DFT results

ωB97M-V//r²SCAN+rVV10 predicts that the reaction Ru(PhEt)(Et-chd·H)* + H2 → RuH(PhEt)(Et-chd·H)* + H* (with that H on an atom that held the fragment) on β-Si3N4(0001) with 6.0 OH and 6.0 NH per nm², carrying the product of O-H* + Ru(PhEt)(Et-chd) → O-Ru(PhEt)(Et-chd·H)* (1.50 nm² cell) (remark: not checked against measurements; a product has no bond to the surface, and might desorb; other bonds change too; the slab has a lower form) has a ΔE_rxn (separated reactants → adsorbed products) of -0.76 eV.

optB88-vdW//r²SCAN+rVV10 predicts that the reaction HfCp(NMe2)3 → C11H22HfN3* + H* (by C-H scission; HfCp(NMe2)3 = (cyclopentadienyl)tris(dimethylamido)hafnium) on bare WC(0001) with an outermost W layer (0.88 nm² periodic slab model) (remark: not checked against measurements) has a ΔE_rxn (separated reactants → adsorbed products) of -4.42 eV.

HSE06-D3(BJ)//r²SCAN+rVV10 predicts that the reaction RuCp2 → Ru(C5H5)* + C5H5* (RuCp2 = bis(cyclopentadienyl)ruthenium) on a-InGaZnO4 with a surface OH coverage of 6.9 per nm² (1.16 nm² periodic slab model) (remark: not checked against measurements; one patch of a glass that a learned potential made; other bonds change too; the slab has a lower form) has a ΔE_rxn (separated reactants → adsorbed products) of 1.16 eV.

rev-vdW-DF2//r²SCAN+rVV10 gives the reaction O-[C3H9Si]* + MoCl5 → O-MoCl4* + [C3H9Si]Cl at a full inhibitor layer of (dimethylamino)trimethylsilane (bound by SiMe3(NMe2) + H* → SiC3H9* + C2H7N; 2.8 per nm²) on hydroxyl-covered wurtzite ZnO(0001) (bridging OH coverage 5.6 nm⁻²) (1.44 nm² periodic slab model) (remark: not checked against measurements; a surface atom is drawn up, over an unknown barrier; may be too low, as electrons probably enter the slab's coarsely sampled conduction band; other bonds change too; the polar slab has an unscreened field) a ΔE_rxn (separated reactants → adsorbed products) of -1.88 eV and a ΔE, separated reactants → separated products of -1.87 eV.

optB88-vdW//r²SCAN+rVV10 gives the reaction [C6H6O3P]* + Ru(tmm)(CO)3 → [C6H6O3P]Ru(tmm)(CO)2* + CO (Ru(tmm)(CO)3 = tricarbonyl(trimethylenemethane)ruthenium) at a full inhibitor layer of phenylphosphonic acid (bound by PhPO3H2 → PC6H6O3* + ½ H2; 1.9 per nm²) on clean ruthenium (0001) surface (1.57 nm² periodic slab model) (remark: not checked against measurements) a ΔE_rxn (separated reactants → adsorbed products) of 0.46 eV and a ΔE, separated reactants → separated products of 0.88 eV.

optB88-vdW//r²SCAN+rVV10 predicts that the reaction [C2H5O]* + Hf(NEtMe)4 → NEtMe* + [C2H5O]Hf(NEtMe)3 (Hf(NEtMe)4 = tetrakis(ethylmethylamido)hafnium) at a full inhibitor layer of ethanol (bound by EtOH + OH* → C2H5O* + H2O; 5.9 per nm²) on a-HfO2 with a surface OH coverage of 6.7 per nm² (1.19 nm² periodic slab model) (remark: not checked against measurements; one patch of a glass that a learned potential made) has a ΔE_rxn (separated reactants → adsorbed products) of -0.54 eV and a ΔE, separated reactants → separated products of 0.36 eV.

r²SCAN+rVV10 predicts that the reaction Ru(acac)(CO)2* + H2 → RuH(CO)2* + Hacac on AlN(0001), with NH2 on three in four of the top Al atoms and NH3 on the rest, carrying the product of N-H* + Ru(acac)2(CO)2 → N-Ru(acac)(CO)2* + Hacac (1.00 nm² periodic slab model) (remark: not checked against measurements; the polar slab has an unscreened field; the precursor's own reaction is doubtful) has a ΔE_rxn (separated reactants → adsorbed products) of -0.52 eV, a ΔE, separated reactants → separated products of 0.34 eV and an energy cost of desorbing the volatile by-product of 0.85 eV.

HSE06-D3(BJ)//r²SCAN+rVV10 predicts that the reaction O-H* + HfCl4 → O-HfCl3* + HCl at a full inhibitor layer of ethanol (bound by EtOH + OH* → C2H5O* + H2O; 3.4 per nm²), less one molecule per cell, on amorphous MoO3 with an OH density of 4.1 nm⁻², as a model of native Mo oxide (1.46 nm² periodic slab model) (remark: not checked against measurements; one patch of a glass that a learned potential made) has a ΔE, separated reactants → separated products of 0.01 eV.

HSE06-D3(BJ)//r²SCAN+rVV10 gives the reaction [C4H9O3P]H* + Hf(NMe2)4 → [C4H9O3P]Hf(NMe2)3* + HNMe2 (Hf(NMe2)4 = tetrakis(dimethylamido)hafnium) at a full inhibitor layer of butylphosphonic acid (bound by BuPO3H2 + OH* → PC4H10O3* + H2O; 1.4 per nm²), less one molecule per cell, on OH-terminated a-WO3 (4.1 OH/nm²) as a model for tungsten native oxide (1.46 nm² periodic slab model) (remark: not checked against measurements; its electronic state is in doubt; may be too low, as electrons probably enter the slab's coarsely sampled conduction band; one patch of a glass that a learned potential made) a ΔE_rxn (separated reactants → adsorbed products) of -2.82 eV and a ΔE, separated reactants → separated products of -1.86 eV.

HSE06-D3(BJ)//r²SCAN+rVV10 gives the reaction O-H* + Mo(C6H6)2 → O-Mo(C6H6)(C6H6·H)* on a-TiO2 with a surface OH coverage of 4.1 per nm² (1.46 nm² periodic slab model) (remark: not checked against measurements; a structure isn't fully relaxed; one patch of a glass that a learned potential made) a ΔE_rxn (separated reactants → adsorbed products) of -1.06 eV.

rev-vdW-DF2//r²SCAN+rVV10 gives the reaction Ru(EtCp)2 → C14H17Ru* + H* (by C-H scission, on the surface's metal atoms; Ru(EtCp)2 = bis(ethylcyclopentadienyl)ruthenium) at a full inhibitor layer of 2,2,6,6-tetramethyl-3,5-heptanedione (enol) (bound by Hthd → C11H19O2* + ½ H2; 1.7 per nm²), less one molecule per cell, on clean TiN(100) (1.78 nm² periodic slab model) (remark: not checked against measurements; other bonds change too) a ΔE_rxn (separated reactants → adsorbed products) of 0.03 eV.

HSE06-D3(BJ)//r²SCAN+rVV10 gives the reaction GeCl4 → GeCl3* + Cl* (with one of the surface's OH pulled off it and onto the Ge, so that the unit has no bond to the surface) on amorphous Al2O3 with 7.2 OH per nm² (1.11 nm² cell) (remark: not checked against measurements; a product has no bond to the surface, and might desorb; one patch of a glass that a learned potential made; the slab has a lower form) a ΔE_rxn (separated reactants → adsorbed products) of -1.19 eV.